First-principles data

A silver substitutional on silicon (Ag_Si) in zincblende SiGe (space group #216) (ordered alloy, q = -1, S = 1, ~C_3v) was studied in HSE06 (remark: the ground state is unsure), where its integrated spin density summed over all Ag sites equals 0.29 electrons, its integrated spin density summed over all Ge sites equals 1.20 electrons and its integrated spin density summed over all Si sites equals 0.51 electrons.